Computed values

We ran r2SCAN meta-GGA on La₆LuSc [Pmm2, orthorhombic] (SL with (m, n) = (1, 1)) and found that its average nearest-neighbor distance around Lu (CN = 12) is 3.677 Å.